DFT results

Ta [Im-3m], step along [001] on the (110) surface, unreconstructed, one layer high, from the vicinal (320) surface with terraces 11.6 Å wide by RPBE on rescaled PBEsol geometries (remark: such dipoles came out smaller than the few measured ones) -> step dipole moment per period (positive if it lowers the work function) 0.465 D
a-HfO<sub>2</sub> (6.7 OH/nm²), reaction OH* + benzotriazole → C6H4N3* + H2O, A = 1.19 nm², P = 10 Pa by transition-state theory on rev-vdW-DF2//r2SCAN+rVV10 (remark: this method missed its lab check on sticking probabilities; a lower path may exist; one patch of a glass that a learned potential made; other bonds change too; the product can fall back, so it assumes a further step that takes 1 s) -> log10 of the net rate per site in s⁻¹, ignoring competing reactions (150 °C) -3.4, log10 of the net rate per site in s⁻¹, ignoring competing reactions (250 °C) -3.9, log10 of the net rate per site in s⁻¹, ignoring competing reactions (350 °C) -2.9, log10 of the net rate per site in s⁻¹, ignoring competing reactions (450 °C) -2.1
Ge–O bond cleavage in GeCl(OH)<sub>2</sub>-OGeH<sub>3</sub> (a cluster model of GeO<sub>2</sub>) by HF together with H<sub>3</sub>O⁺ in aqueous solution, with 3 extra water molecules treated explicitly, 1 mol L⁻¹ preassembled etchant, via an associative pathway by r2SCAN-D4/SMD//B3LYP-D4 (remark: this method missed its lab check) -> Gibbs energy barrier at 25 °C (largest rise from the reactants or any minimum reached first) 35.3 kJ/mol, log10 of the Eyring rate per bond in s⁻¹ (25 °C, 1 mol/L of preassociated etchant) 6.6
bare NiAl (110) substrate, surface Ni atom (bonded to 6 Al and 4 Ni, and to W of the adsorbate; 0.2 Å below the adsorbate-free surface's top heavy atom) beside intact adsorbed WCl5, surface coverage 1.08 nm⁻² by r2SCAN ΔSCF on r2SCAN+rVV10 geometries (remark: its lab check passed, but had no case like this; may include a change of magnetic state) -> core-level Ni 2p3/2 binding energy (from the Fermi level, calibrated to one measured line) 853.16 eV, core-level Ni 2p3/2 binding-energy shift (relative to the substrate's own line) 0.29 eV, final-state (screening) part of the Ni 2p3/2 shift (relative to the substrate's own line) -0.14 eV
molybdenum in place of an nickel atom in amorphous Ni<sub>50</sub>Zr<sub>50</sub>, sample mean, one value per site by r2SCAN (remark: this method missed its lab check; a learned potential made the glass; only 1 site gave a value; sites were chosen for an easy hop of the host's atom) -> activation energy of the vacancy hop relative to Ni's own (barrier difference less binding) 0.08 eV
amorphous In-Ga-Zn-O (In:Ga:Zn = 3:1:2), O atom (neighbours Ga at 1.78 Å (which has 3 O), Zn at 2.00 Å (4 O), In at 2.11 Å (5 O); 2.96 Å from the defect) at an O vacancy (charge +1; the missing O was bonded to 1 In, 1 Ga and 2 Zn; nearest metals Ga at 1.9 Å, Zn at 2.0 Å, Zn at 2.4 Å, In at 2.6 Å and In at 3.4 Å) by LAK on r2SCAN geometries (remark: a learned potential made the glass; this form is never the stable one in HSE06) -> net s spin on the atom (in its PAW sphere) 0.006 electrons, net p spin on the atom (in its PAW sphere) 0.081 electrons
fragmentation of LuI into lutetium and iodine atoms in the vapor phase by PBE0-D3(BJ)//ωB97X-D3(BJ) (remark: not checked against measurements; includes a large, rough spin-orbit shift; an atom's spin-orbit lowering may be too small) -> bond dissociation energy at 0 K 3.95 eV
Ga/Ta co-doped orthorhombic Pbcn Hf<sub>0.5</sub>Zr<sub>0.5</sub>O<sub>2</sub> with 6.25% Ga and 6.25% Ta on the cation sites, stress-free, Hf<sub>14</sub>Zr<sub>14</sub>Ga<sub>2</sub>Ta<sub>2</sub>O<sub>64</sub> SQS supercell, one configuration by PBEsol (remark: not checked against measurements) -> shortest edge of the pseudocubic cell 4.915 Å, middle edge of the pseudocubic cell 5.166 Å, longest edge of the pseudocubic cell 5.665 Å
Cl-terminated Si(111), reaction AsH3(g) + Cl* → AsH2* + HCl(g) (exchange with a surface group; the two bonds swap partners) at a surface Si atom, simulation cell of area 1.15 nm² by HSE06-D3(BJ)//r2SCAN+rVV10 (remark: not checked against measurements) -> adsorption energy before reaction (negative if bound) -0.20 eV, reaction energy (from the separated reactants to the separated products) 0.19 eV, reaction energy (from the separated reactants to the adsorbed products, before desorption) -0.01 eV, desorption energy of the gaseous product 0.20 eV
amorphous In-Ga-Zn-O (In:Ga:Zn = 1:3:6), Zn atom (neighbours O at 1.93, 1.98 and 2.03 Å; H at 1.73 Å; nearest metal Zn at 3.04 Å; 1.73 Å from the defect) at an O vacancy holding one H (charge 0; as H on metal; the missing O was bonded to 1 Ga and 3 Zn; nearest metals Ga at 1.8 Å, Zn at 1.9 Å, Zn at 2.4 Å, Zn at 2.7 Å and Ga at 2.9 Å) by r2SCAN (remark: a learned potential made the glass; it may ionize in a larger cell; this form is never the stable one in HSE06) -> net s spin on the atom (in its PAW sphere) 0.019 electrons, net p spin on the atom (in its PAW sphere) 0.019 electrons, net d spin on the atom (in its PAW sphere) 0.005 electrons
gaseous AsBr⁻, anion of: arsenic monobromide by ωB97M-V//ωB97X-D3(BJ) -> ground-state spin multiplicity 2
180° domain wall on the (31-40) plane in wurtzite MgTe, at +3% biaxial strain transverse to the polar axis, IDB* domain wall, kink-to-kink distance 3½ cells, step carried by the kinks already present by r2SCAN+rVV10 (remark: this method missed its lab check) -> expansion across the wall 8 pm
indium gallium oxide (amorphous, 1 In per 1 Ga), O vacancy holding one H (charge 0; as H on metal; the missing O was bonded to 1 In and 2 Ga; nearest metals In at 1.6 Å, Ga at 2.0 Å, Ga at 2.7 Å, Ga at 3.5 Å and In at 3.7 Å) by HSE06 on r2SCAN geometries (remark: not checked against measurements; a learned potential made the glass; this form is never the stable one in HSE06) -> standard deviation of the whole ESR pattern from In, Ga and H hyperfine splittings 518.1 mT, standard deviation of the whole ESR pattern from In, Ga and H hyperfine splittings (without the nucleus that adds most) 9.3 mT, participation ratio of the spin (as a share of a cell of about 180 atoms) 0.025
zinc-blende Si<sub>0.5</sub>Ge<sub>0.5</sub> [F-43m], silicon–germanium divacancy, an ordered alloy, charge -3, spin 1/2, about C1 symmetry, nucleus: Ge with 3 Si at 2.43 to 2.45 Å, 3.3 Å from the atom with the most spin by HSE06 (remark: sensitive to the k-mesh; rough, as it's sensitive to the k-mesh; the isotropic part lacks core polarization) -> isotropic ⁷³Ge hyperfine coupling a -44.1 MHz, axial ⁷³Ge hyperfine coupling b (A∥ = a + 2b) -1.33 MHz
O-deficient site (V_O) with added F close to the a-HfO<sub>2</sub>/a-InGa<sub>3</sub>Zn<sub>2</sub>O<sub>8</sub> interface, 2.5 Å from interface 1 on the amorphous InGa<sub>3</sub>Zn<sub>2</sub>O<sub>8</sub> side by HISS (remark: one site in one model; includes a wider rearrangement of the stack; a lower structure may be missing; not checked against measurements) -> passivation reaction energy (negative if exothermic) exchanging atoms with F2 molecules (Fermi level at mid-gap of amorphous InGa3Zn2O8) -3.10 eV, passivation reaction energy (negative if exothermic) from HF, releasing 1/2 H2 (Fermi level at mid-gap of amorphous InGa3Zn2O8) -0.06 eV
near-interface N dangling bond back-bonded to two Si and one Ga for Si<sub>3</sub>N<sub>4</sub> on polar GaN faces, 1.1 Å into the amorphous Si3N4 from interface 1, the Ga face, (0001), of GaN against Si3N4, total charge 0, reaction: N-H + H′2 → N-H′ + HH′ by r2SCAN+rVV10 (remark: one path at one site in one model; not checked against measurements) -> energy of the initial state relative to the neutral passivated site alone and H2 in the gas 0.70 eV, energy of the transition state relative to the neutral passivated site alone and H2 in the gas 3.66 eV, energy of the final state relative to the neutral passivated site alone and H2 in the gas 0.70 eV
the gas-phase dissociative ionization e⁻ + SbF5 → SbF4⁺ + F + 2 e⁻ by ωB97M-V//ωB97X-D3(BJ) (remark: not checked against measurements) -> thermochemical threshold energy at 0 K 14.10 eV
indium zinc oxide (amorphous, 1 In per 2 Zn), O atom (of those within 4 Å) whose 1s level changes most at an O vacancy holding one H (charge +1) by r2SCAN ΔSCF (remark: not checked against measurements; a learned potential made the glass; without the cell's charged background, about 0.2 eV higher per unit of positive charge; some sites include a lasting rearrangement of the glass) -> core-level O 1s binding-energy shift (relative to its element's mean in the defect-free film, mean over 6 sites) 0.12 eV, core-level O 1s binding-energy shift (relative to its element's mean in the defect-free film, lowest of 6 sites) -0.16 eV, core-level O 1s binding-energy shift (relative to its element's mean in the defect-free film, highest of 6 sites) 0.40 eV
surface decomposition of SiHI<sub>2</sub>* to SiHI* + I* on the Si termination of NbSi<sub>2</sub>(10-12) by harmonic transition-state theory on optB88-vdW//rev-vdW-DF2 (remark: the same calculation in rev-vdW-DF2 missed its lab check on barriers; no saddle, as the path falls straight to the products) -> log10 of the forward rate constant in s⁻¹ (200 °C) 11.2, log10 of the forward rate constant in s⁻¹ (300 °C) 11.4, log10 of the forward rate constant in s⁻¹ (400 °C) 11.5, log10 of the backward rate constant in s⁻¹ (300 °C, per site at unit coverages) 5.5
amorphous In-Ga-Zn-O (In:Ga:Zn = 1:3:2), O atom (bonded to 1 In and 2 Ga; 2.62 Å from the defect) at an O vacancy holding one H (charge -1; as H on metal; the missing O was bonded to 2 In and 1 Ga; nearest metals In at 1.4 Å, In at 1.8 Å, Ga at 2.3 Å, Zn at 3.4 Å and Zn at 3.4 Å) by HSE06 on r2SCAN geometries (remark: such values missed their lab check; a learned potential made the glass; metals trap two of the electrons, and in HSE06 such forms are almost never as stable as charge +1) -> quadrupole coupling C_Q of ¹⁷O -6.43 MHz
In-As bond breaking by OH⁻(aq) in InAs modeled as an In(OH)<sub>2</sub>(H<sub>2</sub>O)-AsH<sub>2</sub> cluster, 3 further explicit waters, etchant at 1 mol/L, an alternative to the lowest path found, hydrolysis by ωB97M-V/SMD//B3LYP-D4 (remark: this method missed its lab check; the metal has fewer neighbors than in many solids, so may react far more easily than its film; the metal may hold too few waters; ωB97M-V's barriers on metals are below measured ones) -> Gibbs energy barrier at 25 °C (largest rise from the reactants or any minimum reached first) 113.7 kJ/mol
an isolated pair of neutral Si and Pd atoms, lowest electronic state found, head-on collision, by centre-of-mass energy by scalar-relativistic ωB97M-V (remark: not checked against measurements) -> distance of closest approach (at 1 eV) 1.651 Å, distance of closest approach (at 3 eV) 1.579 Å, distance of closest approach (at 10 eV) 1.430 Å, distance of closest approach (at 30 eV) 1.235 Å, distance of closest approach (at 100 eV) 0.998 Å, distance of closest approach (at 300 eV) 0.771 Å
low-density amorphous structure of InGaZnO<sub>4</sub> at 4.75 grams per cubic centimetre, Zn atom (bonded to 4 O; 2.41 Å from the defect) at interstitial H (charge -1; as a hydroxyl; nearest metals Ga at 2.3 Å, Zn at 2.4 Å, In at 2.6 Å, Zn at 2.9 Å and In at 3.0 Å) by r2SCAN (remark: not checked against measurements; a learned potential made the glass; metals trap two of the electrons, and in HSE06 such forms are almost never as stable as charge +1; without the cell's charged background, about 0.2 eV higher per unit of positive charge; with the core hole its sign may differ) -> initial-state Zn 1s binding-energy shift (relative to its element's mean in the defect-free film) -0.13 eV, initial-state Zn 1s binding-energy shift (relative to the same atom without the defect) 0.05 eV
2H-phase MoSe<sub>2</sub> (P63/mmc) with 6.25% substitution of P for Se (dopant density 2.0×10²¹ cm⁻³), layered bulk crystal, periodic neutral dopants, pristine r2SCAN+rVV10 cell, no SOC by TASK on r2SCAN+rVV10 geometries (remark: not checked against measurements; its carriers are neither clearly free nor bound) -> shift of the conduction band edge on doping (aligned at the host's cores) 0.063 eV, spectral weight kept by the conduction band edge 93 %, share of the conduction band edge on P 0.6 %
anatase TiO<sub>2</sub> supercell of 8 formula units with 2 Ti replaced by Al and 1 O vacancy, lowest arrangement found, (001) film at +2% biaxial strain, space group P-1, the ideal anatase cell's axes a ≤ b, single domain at 0 K and fixed strain by PBEsol (remark: the same calculation in r2SCAN+rVV10 missed its lab check) -> mean static permittivity 17.8, static permittivity normal to the film 16.3, static permittivity along a 17.1, static permittivity along b 19.6, static permittivity along c 16.6
polar orthorhombic (Pca21) ZrO2 with Ti on 6.25% of the cation sites, (001) film at -2% biaxial strain, one quasi-random Zr30Ti2O64 cell, uniform polarization reversal through the tetragonal structure by HSE06 on r2SCAN+rVV10 geometries -> calculated band gap (at the transition state) 4.83 eV
gaseous TiFCl⁻, doublet, anion of: chlorofluorotitanium by ωB97X-D3(BJ) (remark: a ground state's spin is unsure) -> Hirshfeld charge on the Ti atom -0.22 e, Hirshfeld charge on the F atom -0.37 e, Hirshfeld charge on the Cl atom -0.41 e, Hirshfeld spin population on the Ti atom 1.01, Hirshfeld spin population on the F atom 0.00, Hirshfeld spin population on the Cl atom 0.00
wurtzite BeO [P6<sub>3</sub>mc], substitutional Zn on the Be site, charge-neutral by PBEsol (partly with r2SCAN force constants) + T-matrix (remark: not checked against measurements) -> resonant phonon-scattering frequency 4.5 THz
RhF<sub>5</sub>⁻(g) → RhF<sub>4</sub>(g) + F⁻(g) by ωB97M-V//ωB97X-D3(BJ) (remark: not checked against measurements) -> dissociation energy at 0 K 4.09 eV
dissociation of SiHCl<sub>2</sub>* into SiCl<sub>2</sub>* and H* on the Si-terminated TiSi(210) surface (lattice parameters b < c < a) by rev-vdW-DF2 -> Si-H distance in the transition state (breaking bond) 2.01 Å, magnitude of the transition state's imaginary frequency (rigid slab) 665 cm-1, net Bader charge on the adsorbate in the transition state -0.73 e, zero-point correction to the forward barrier -0.08 eV
alpha-Al<sub>2</sub>O<sub>3</sub> [R-3c], Mo interstitial, net charge 0 e by r2SCAN (remark: such values missed their lab check, which had only other elements) -> initial-state Al 2p binding-energy shift from the perfect crystal (mean over 2 atoms 2.2 Å from the defect's centre) -0.30 eV, initial-state Al 2p binding-energy shift from the perfect crystal (mean over 6 atoms 2.8 Å from the defect's centre) -0.04 eV, initial-state Al 2p binding-energy shift from the perfect crystal (mean over 2 atoms 4.7 Å from the defect's centre) 0.35 eV
atomic N adsorbed on a free monolayer of WS<sub>2</sub>, coverage of 0.72 nm⁻² by rev-vdW-DF2//r2SCAN+rVV10 (remark: not checked against measurements; at best metastable, as a reacted form is lower in r2SCAN+rVV10) -> adsorption energy (negative if bound) -1.48 eV, adsorption energy (against half a free N2 molecule) 3.68 eV